Compound & System & Method & Remark & Result \\
\hline
Rh(111)/TiSi(010) interface (fcc/FeB structure) & layers listed bottom to top, 15:3 commensurate supercell, up to 1.9% strain, close-packed directions misaligned by 8° between successive crystals & r2SCAN & an idealized interface; a lower structure may exist & electrons lost per unit area by the lower Rh (Bader analysis, negative if gained) -6.2 e/nm²; Bader net charge per unit area, upper TiSi 6.2 e/nm² \\
junction of two (111)-oriented face-centered cubic rhodium crystals separated by 4 atomic planes of (110)-oriented body-centered cubic molybdenum & bottom-to-top order, 6:5:6 commensurate interface supercell (surface cells per layer), max. strain 3%, layer-to-layer twist of close-packed rows 19°, then 19°, top electrode twinned with respect to the bottom one & r2SCAN & an idealized interface; a lower structure may exist & electrons lost per unit area by the lower Rh (Bader analysis, negative if gained) -4.2 e/nm²; Q_Bader/A of the Mo 8.4 e/nm²; net Bader charge of the upper Rh normalised to interface area -4.2 e/nm² \\
fcc Rh(111) / L12 Al3Sc(111) junction & layers listed bottom to top, 13:3 commensurate supercell, up to 1.7% strain, close-packed directions misaligned by 16° between successive crystals & r2SCAN & an idealized interface & electrons lost per unit area by the lower Rh (Bader analysis, negative if gained) -11.9 e/nm²; Bader net charge per unit area, upper Al3Sc 11.9 e/nm² \\